Relaxed structures from a DFT study of Si3H8 adsorbed on Si-terminated TaSi2(10-12) precovered with 11.8 Si per nm²

They can include metastable forms and reference structures, such as a clean host or a free molecule. Learned potentials proposed many of the starting structures, and made any amorphous part.

A slab (H8Si81Ta27), relaxed in rev-vdW-DF2 with the first 45 atoms held:
116
Lattice="14.3049 0 0 -4.6427 10.6756 0 0 0 27.5" pbc="T T F"
Si 10.787 1.638 6
Si 6.519 2.264 6.038
Si -0.298 5.197 6
Si 9.74 5.822 6.038
Si 2.923 8.755 6
Si -1.344 9.381 6.038
Si 13.721 0.529 6.488
Si 2.636 4.087 6.488
Si 5.857 7.646 6.488
Ta 8.317 0.564 6.88
Si 4.068 1.101 6.86
Ta 11.538 4.123 6.88
Si 7.289 4.66 6.86
Ta 0.454 7.681 6.88
Si 10.509 8.218 6.86
Ta 0.257 3.004 7.31
Ta 3.478 6.563 7.31
Ta 6.698 10.121 7.31
Ta 1.67 0.107 7.74
Ta 4.891 3.665 7.74
Ta 8.112 7.224 7.74
Si 9.069 3.049 7.759
Si -2.015 6.607 7.759
Si 1.205 10.166 7.759
Si 12.182 1.921 8.132
Si 1.098 5.48 8.132
Si 4.319 9.038 8.132
Si 6.761 2.045 8.581
Si 2.493 2.671 8.62
Si 9.981 5.604 8.581
Si 5.714 6.229 8.62
Si -1.103 9.162 8.581
Si 8.935 9.788 8.62
Si 9.695 0.936 9.069
Si -1.389 4.494 9.069
Si 1.831 8.053 9.069
Si 0.042 1.508 9.442
Si 3.263 5.067 9.442
Si 6.483 8.625 9.442
Ta 4.291 0.971 9.461
Ta 7.512 4.53 9.461
Ta 10.733 8.088 9.461
Ta 10.536 3.411 9.891
Ta -0.548 6.97 9.891
Ta 2.672 10.528 9.891
Si 5.049 3.465 10.304
Si 8.242 7.004 10.286
Ta 4.081 7.638 10.335
Si -2.828 10.56 10.283
Ta 11.937 0.521 10.353
Ta 0.861 4.088 10.357
Si 8.185 2.294 10.719
Si 11.392 5.868 10.667
Si 0.306 9.413 10.701
Si 5.969 6.019 11.136
Si 9.187 9.607 11.139
Si 2.751 2.481 11.151
Si 12.787 3.101 11.198
Si 4.903 10.146 11.18
Si 1.688 6.649 11.288
Si 8.89 4.883 11.642
Si 5.675 1.346 11.653
Si -2.154 8.42 11.652
Ta 3.55 4.95 12.019
Ta 0.327 1.405 12.052
Si -0.737 5.499 12.137
Ta 6.768 8.495 12.097
Si 2.452 9.026 12.104
Si 10.363 1.94 12.151
Ta 9.72 7.376 12.329
Ta 3.225 0.227 12.359
Ta 6.519 3.802 12.418
Ta 11.102 4.503 12.838
Ta 7.859 0.887 12.931
Si 4.261 7.375 12.946
Ta 0.05 8.047 12.949
Si 12.119 0.3 13.009
Si 1.207 3.9 12.991
Si 4.194 2.649 13.233
Si -3.673 9.729 13.243
Si 7.402 6.18 13.294
Si 0.866 10.452 13.638
Si 12.88 2.661 13.656
Si 8.944 3.262 13.699
Si -2.441 6.875 13.703
Si 5.28 10.181 13.654
Si 1.93 1.696 14.195
Si 5.139 5.205 14.228
Si 8.482 8.707 14.339
Si 2.347 7.949 14.423
Si 0.188 5.843 14.5
Si 2.549 5.549 14.633
Si 13.911 0.504 14.74
Si 9.347 6.36 14.73
Si 6.017 7.67 14.72
Si 6.87 2.942 14.825
Si -1.271 9.803 14.766
Si -1.757 4.43 15.139
Si 6.798 0.723 15.449
Si 3.766 9.694 15.458
Si 3.707 2.596 15.56
Si 10.141 4.293 15.593
Si -1.263 7.596 15.591
H 10.972 1.401 16.123
Si 4.602 0.489 16.356
Si 4.004 4.827 16.37
H 6.92 9.914 17.043
H 10.148 9.37 17.132
H -0.286 2.638 17.213
Si 11.453 0.699 17.358
H 2.198 0.295 17.757
Si 13.549 1.51 18.082
Si -3.808 10.449 18.11
H 10.414 0.876 18.42
H -0.886 2.051 19.475
H -3.73 9.832 19.47

A slab (H8Si81Ta27), relaxed in rev-vdW-DF2 with the first 45 atoms held:
116
Lattice="14.3049 0 0 -4.6427 10.6756 0 0 0 27.5" pbc="T T F"
Si 10.787 1.638 6
Si 6.519 2.264 6.038
Si -0.298 5.197 6
Si 9.74 5.822 6.038
Si 2.923 8.755 6
Si -1.344 9.381 6.038
Si 13.721 0.529 6.488
Si 2.636 4.087 6.488
Si 5.857 7.646 6.488
Ta 8.317 0.564 6.88
Si 4.068 1.101 6.86
Ta 11.538 4.123 6.88
Si 7.289 4.66 6.86
Ta 0.454 7.681 6.88
Si 10.509 8.218 6.86
Ta 0.257 3.004 7.31
Ta 3.478 6.563 7.31
Ta 6.698 10.121 7.31
Ta 1.67 0.107 7.74
Ta 4.891 3.665 7.74
Ta 8.112 7.224 7.74
Si 9.069 3.049 7.759
Si -2.015 6.607 7.759
Si 1.205 10.166 7.759
Si 12.182 1.921 8.132
Si 1.098 5.48 8.132
Si 4.319 9.038 8.132
Si 6.761 2.045 8.581
Si 2.493 2.671 8.62
Si 9.981 5.604 8.581
Si 5.714 6.229 8.62
Si -1.103 9.162 8.581
Si 8.935 9.788 8.62
Si 9.695 0.936 9.069
Si -1.389 4.494 9.069
Si 1.831 8.053 9.069
Si 0.042 1.508 9.442
Si 3.263 5.067 9.442
Si 6.483 8.625 9.442
Ta 4.291 0.971 9.461
Ta 7.512 4.53 9.461
Ta 10.733 8.088 9.461
Ta 10.536 3.411 9.891
Ta -0.548 6.97 9.891
Ta 2.672 10.528 9.891
Si 5.049 3.465 10.304
Si 8.242 7.004 10.286
Ta 4.081 7.638 10.335
Si -2.828 10.56 10.283
Ta 11.937 0.521 10.353
Ta 0.861 4.088 10.357
Si 8.185 2.294 10.719
Si 11.392 5.868 10.667
Si 0.306 9.413 10.7
Si 5.969 6.019 11.136
Si 9.187 9.607 11.139
Si 2.751 2.481 11.151
Si 12.787 3.101 11.198
Si 4.903 10.146 11.18
Si 1.688 6.649 11.288
Si 8.89 4.883 11.642
Si 5.675 1.346 11.653
Si -2.155 8.42 11.652
Ta 3.55 4.95 12.019
Ta 0.327 1.405 12.052
Si -0.737 5.499 12.137
Ta 6.768 8.495 12.097
Si 2.452 9.025 12.103
Si 10.363 1.94 12.151
Ta 9.72 7.376 12.33
Ta 3.225 0.227 12.359
Ta 6.519 3.802 12.418
Ta 11.103 4.503 12.838
Ta 7.859 0.887 12.931
Si 4.261 7.375 12.945
Ta 0.05 8.047 12.948
Si 12.119 0.299 13.009
Si 1.207 3.9 12.99
Si 4.194 2.649 13.233
Si -3.673 9.729 13.243
Si 7.402 6.18 13.294
Si 0.866 10.452 13.637
Si 12.881 2.661 13.656
Si 8.944 3.261 13.699
Si -2.441 6.875 13.704
Si 5.279 10.181 13.654
Si 1.93 1.697 14.194
Si 5.139 5.205 14.229
Si 8.481 8.707 14.338
Si 2.347 7.948 14.422
Si 0.188 5.843 14.499
Si 2.549 5.548 14.634
Si 13.911 0.503 14.741
Si 9.346 6.359 14.73
Si 6.016 7.669 14.721
Si 6.871 2.942 14.825
Si -1.27 9.804 14.765
Si -1.757 4.428 15.141
Si 6.796 0.723 15.449
Si 3.765 9.693 15.457
Si 3.706 2.595 15.56
Si 10.141 4.292 15.592
Si -1.263 7.596 15.59
H 10.968 1.387 16.125
Si 4.601 0.488 16.358
Si 4.005 4.826 16.37
H 6.898 9.891 17.035
H 10.112 9.331 17.113
H -0.304 2.614 17.254
Si 11.436 0.674 17.359
H 2.176 0.253 17.708
Si 13.533 1.468 18.098
Si -3.823 10.406 18.087
H 10.391 0.851 18.414
H -3.717 9.783 19.442
H 13.404 1.977 19.504

A slab (H8Si81Ta27), relaxed in rev-vdW-DF2 with the first 45 atoms held:
116
Lattice="14.3049 0 0 -4.6427 10.6756 0 0 0 27.5" pbc="T T F"
Si 10.787 1.638 6
Si 6.519 2.264 6.038
Si -0.298 5.197 6
Si 9.74 5.822 6.038
Si 2.923 8.755 6
Si -1.344 9.381 6.038
Si 13.721 0.529 6.488
Si 2.636 4.087 6.488
Si 5.857 7.646 6.488
Ta 8.317 0.564 6.88
Si 4.068 1.101 6.86
Ta 11.538 4.123 6.88
Si 7.289 4.66 6.86
Ta 0.454 7.681 6.88
Si 10.509 8.218 6.86
Ta 0.257 3.004 7.31
Ta 3.478 6.563 7.31
Ta 6.698 10.121 7.31
Ta 1.67 0.107 7.74
Ta 4.891 3.665 7.74
Ta 8.112 7.224 7.74
Si 9.069 3.049 7.759
Si -2.015 6.607 7.759
Si 1.205 10.166 7.759
Si 12.182 1.921 8.132
Si 1.098 5.48 8.132
Si 4.319 9.038 8.132
Si 6.761 2.045 8.581
Si 2.493 2.671 8.62
Si 9.981 5.604 8.581
Si 5.714 6.229 8.62
Si -1.103 9.162 8.581
Si 8.935 9.788 8.62
Si 9.695 0.936 9.069
Si -1.389 4.494 9.069
Si 1.831 8.053 9.069
Si 0.042 1.508 9.442
Si 3.263 5.067 9.442
Si 6.483 8.625 9.442
Ta 4.291 0.971 9.461
Ta 7.512 4.53 9.461
Ta 10.733 8.088 9.461
Ta 10.536 3.411 9.891
Ta -0.548 6.97 9.891
Ta 2.672 10.528 9.891
Si 5.05 3.464 10.303
Si 8.244 7.004 10.287
Ta 4.081 7.637 10.334
Si -2.828 10.559 10.283
Ta 11.937 0.521 10.355
Ta 0.861 4.087 10.357
Si 8.185 2.293 10.72
Si 11.391 5.867 10.67
Si 0.306 9.414 10.7
Si 2.752 2.482 11.149
Si 5.97 6.019 11.135
Si 9.188 9.607 11.14
Si 12.787 3.101 11.2
Si 4.901 10.147 11.181
Si 1.689 6.649 11.286
Si 8.892 4.883 11.642
Si 5.674 1.346 11.653
Si -2.158 8.421 11.655
Ta 3.552 4.951 12.017
Ta 0.328 1.407 12.05
Si -0.738 5.5 12.134
Ta 6.767 8.496 12.091
Si 2.452 9.024 12.101
Si 10.364 1.938 12.152
Ta 9.719 7.379 12.336
Ta 3.225 0.228 12.358
Ta 6.52 3.802 12.417
Ta 11.105 4.5 12.842
Ta 7.855 0.885 12.934
Si 4.263 7.376 12.944
Ta 0.051 8.047 12.943
Si 12.121 0.297 13.012
Si 1.21 3.899 12.99
Si 4.194 2.651 13.23
Si -3.677 9.737 13.248
Si 7.399 6.181 13.292
Si 0.864 10.45 13.639
Si 12.89 2.664 13.659
Si 8.943 3.262 13.697
Si -2.441 6.874 13.708
Si 5.279 10.183 13.654
Si 1.929 1.702 14.193
Si 5.141 5.203 14.227
Si 8.46 8.716 14.33
Si 2.345 7.95 14.419
Si 0.194 5.847 14.489
Si 2.555 5.549 14.624
Si 9.347 6.353 14.729
Si 6.015 7.672 14.718
Si 13.91 0.519 14.757
Si 6.877 2.943 14.828
Si -1.268 9.8 14.762
Si -1.748 4.433 15.148
Si 6.793 0.723 15.456
Si 3.764 9.69 15.459
Si 3.711 2.598 15.556
Si 10.147 4.289 15.593
Si -1.251 7.592 15.588
H 11.025 1.013 15.996
Si 4.596 0.491 16.363
Si 4.006 4.829 16.367
H -3.923 9.089 16.724
Si 11.25 1.027 17.478
H 6.997 8.515 17.665
H 12.121 2.196 17.809
Si 9.965 9.648 18.049
H 9.92 1.215 18.137
H 0.903 0.336 18.19
Si 7.622 9.733 18.274
H -3.768 8.765 19.113
H 7.339 9.699 19.747

A slab (H8Si81Ta27), relaxed in rev-vdW-DF2 with the first 45 atoms held:
116
Lattice="14.3049 0 0 -4.6427 10.6756 0 0 0 27.5" pbc="T T F"
Si 10.787 1.638 6
Si 6.519 2.264 6.038
Si -0.298 5.197 6
Si 9.74 5.822 6.038
Si 2.923 8.755 6
Si -1.344 9.381 6.038
Si 13.721 0.529 6.488
Si 2.636 4.087 6.488
Si 5.857 7.646 6.488
Ta 8.317 0.564 6.88
Si 4.068 1.101 6.86
Ta 11.538 4.123 6.88
Si 7.289 4.66 6.86
Ta 0.454 7.681 6.88
Si 10.509 8.218 6.86
Ta 0.257 3.004 7.31
Ta 3.478 6.563 7.31
Ta 6.698 10.121 7.31
Ta 1.67 0.107 7.74
Ta 4.891 3.665 7.74
Ta 8.112 7.224 7.74
Si 9.069 3.049 7.759
Si -2.015 6.607 7.759
Si 1.205 10.166 7.759
Si 12.182 1.921 8.132
Si 1.098 5.48 8.132
Si 4.319 9.038 8.132
Si 6.761 2.045 8.581
Si 2.493 2.671 8.62
Si 9.981 5.604 8.581
Si 5.714 6.229 8.62
Si -1.103 9.162 8.581
Si 8.935 9.788 8.62
Si 9.695 0.936 9.069
Si -1.389 4.494 9.069
Si 1.831 8.053 9.069
Si 0.042 1.508 9.442
Si 3.263 5.067 9.442
Si 6.483 8.625 9.442
Ta 4.291 0.971 9.461
Ta 7.512 4.53 9.461
Ta 10.733 8.088 9.461
Ta 10.536 3.411 9.891
Ta -0.548 6.97 9.891
Ta 2.672 10.528 9.891
Si 5.049 3.465 10.304
Si 8.242 7.003 10.286
Ta 4.081 7.638 10.335
Si -2.828 10.56 10.283
Ta 11.937 0.521 10.353
Ta 0.861 4.088 10.357
Si 8.185 2.293 10.719
Si 11.392 5.868 10.668
Si 0.306 9.413 10.7
Si 5.969 6.019 11.136
Si 9.187 9.606 11.139
Si 2.751 2.481 11.15
Si 12.787 3.101 11.198
Si 4.903 10.146 11.18
Si 1.688 6.649 11.288
Si 8.89 4.883 11.642
Si 5.675 1.346 11.653
Si -2.155 8.42 11.652
Ta 3.55 4.95 12.019
Ta 0.327 1.405 12.052
Si -0.737 5.499 12.137
Ta 6.768 8.495 12.097
Si 2.452 9.025 12.103
Si 10.363 1.94 12.151
Ta 9.72 7.376 12.33
Ta 3.225 0.227 12.359
Ta 6.519 3.802 12.418
Ta 11.103 4.503 12.838
Ta 7.859 0.886 12.931
Si 4.261 7.375 12.945
Ta 0.05 8.047 12.948
Si 12.119 0.299 13.009
Si 1.207 3.9 12.99
Si 4.194 2.65 13.233
Si -3.674 9.729 13.242
Si 7.401 6.18 13.295
Si 0.866 10.452 13.638
Si 12.88 2.66 13.656
Si 8.944 3.261 13.699
Si -2.441 6.875 13.703
Si 5.28 10.181 13.653
Si 1.929 1.697 14.195
Si 5.14 5.206 14.228
Si 8.481 8.706 14.339
Si 2.347 7.948 14.422
Si 0.187 5.843 14.499
Si 2.548 5.548 14.632
Si 13.91 0.504 14.741
Si 9.347 6.358 14.73
Si 6.016 7.672 14.72
Si 6.87 2.942 14.825
Si -1.27 9.803 14.765
Si -1.756 4.428 15.141
Si 6.798 0.722 15.449
Si 3.766 9.692 15.457
Si 3.706 2.597 15.56
Si 10.142 4.292 15.593
Si -1.263 7.596 15.591
H 10.972 1.391 16.131
Si 4.602 0.49 16.355
Si 4.005 4.827 16.369
H 6.906 9.895 17.038
H 10.133 9.336 17.127
H -0.295 2.616 17.248
Si 11.445 0.678 17.363
H 2.188 0.261 17.741
Si 13.542 1.474 18.099
Si -3.815 10.413 18.105
H 10.403 0.853 18.422
H 13.412 1.994 19.501
H -3.724 9.794 19.462

A slab (H8Si81Ta27), relaxed in rev-vdW-DF2 with the first 45 atoms held:
116
Lattice="14.3049 0 0 -4.6427 10.6756 0 0 0 27.5" pbc="T T F"
Si 10.787 1.638 6
Si 6.519 2.264 6.038
Si -0.298 5.197 6
Si 9.74 5.822 6.038
Si 2.923 8.755 6
Si -1.344 9.381 6.038
Si 13.721 0.529 6.488
Si 2.636 4.087 6.488
Si 5.857 7.646 6.488
Ta 8.317 0.564 6.88
Si 4.068 1.101 6.86
Ta 11.538 4.123 6.88
Si 7.289 4.66 6.86
Ta 0.454 7.681 6.88
Si 10.509 8.218 6.86
Ta 0.257 3.004 7.31
Ta 3.478 6.563 7.31
Ta 6.698 10.121 7.31
Ta 1.67 0.107 7.74
Ta 4.891 3.665 7.74
Ta 8.112 7.224 7.74
Si 9.069 3.049 7.759
Si -2.015 6.607 7.759
Si 1.205 10.166 7.759
Si 12.182 1.921 8.132
Si 1.098 5.48 8.132
Si 4.319 9.038 8.132
Si 6.761 2.045 8.581
Si 2.493 2.671 8.62
Si 9.981 5.604 8.581
Si 5.714 6.229 8.62
Si -1.103 9.162 8.581
Si 8.935 9.788 8.62
Si 9.695 0.936 9.069
Si -1.389 4.494 9.069
Si 1.831 8.053 9.069
Si 0.042 1.508 9.442
Si 3.263 5.067 9.442
Si 6.483 8.625 9.442
Ta 4.291 0.971 9.461
Ta 7.512 4.53 9.461
Ta 10.733 8.088 9.461
Ta 10.536 3.411 9.891
Ta -0.548 6.97 9.891
Ta 2.672 10.528 9.891
Si 5.049 3.465 10.303
Si 8.244 7.004 10.287
Ta 4.081 7.638 10.335
Si -2.828 10.559 10.283
Ta 11.937 0.521 10.356
Ta 0.862 4.088 10.357
Si 8.184 2.294 10.72
Si 11.392 5.867 10.669
Si 0.306 9.413 10.7
Si 2.751 2.481 11.149
Si 5.97 6.02 11.136
Si 9.187 9.606 11.138
Si 12.787 3.102 11.198
Si 4.901 10.148 11.184
Si 1.689 6.65 11.288
Si 8.892 4.882 11.641
Si 5.674 1.347 11.653
Si -2.157 8.421 11.656
Ta 3.552 4.951 12.017
Ta 0.326 1.406 12.05
Si 10.364 1.938 12.149
Si -0.738 5.499 12.135
Ta 6.768 8.496 12.093
Si 2.451 9.026 12.104
Ta 9.72 7.376 12.333
Ta 3.223 0.228 12.359
Ta 6.517 3.803 12.417
Ta 11.104 4.501 12.842
Ta 7.854 0.885 12.934
Si 4.255 7.374 12.943
Ta 0.052 8.047 12.945
Si 12.121 0.293 13.019
Si 1.212 3.899 12.989
Si 4.192 2.651 13.228
Si -3.678 9.733 13.242
Si 7.402 6.181 13.296
Si 0.862 10.452 13.638
Si 12.88 2.657 13.654
Si 8.941 3.26 13.691
Si -2.439 6.874 13.706
Si 5.278 10.18 13.662
Si 1.924 1.702 14.192
Si 5.141 5.204 14.234
Si 8.479 8.705 14.335
Si 2.349 7.954 14.426
Si 0.189 5.844 14.49
Si 2.551 5.551 14.627
Si 9.352 6.339 14.728
Si 6.011 7.678 14.703
Si 13.91 0.52 14.751
Si 6.878 2.951 14.829
Si -1.268 9.798 14.763
Si -1.744 4.417 15.152
Si 6.789 0.729 15.453
Si 3.765 9.703 15.469
Si 3.706 2.594 15.553
Si 10.151 4.272 15.588
Si -1.255 7.591 15.589
Si 4.596 0.49 16.361
Si 3.994 4.82 16.369
H 6.963 10.382 16.739
H -3.88 9.014 16.937
H 7.362 6.622 17.438
H 0.747 0.52 18.003
Si 7.494 9.788 18.009
H 5.212 7.539 18.129
Si 9.846 9.81 18.066
Si 6.689 7.604 18.343
H 6.996 10.638 19.138
H 10.29 9.176 19.347
H 6.988 7.213 19.756
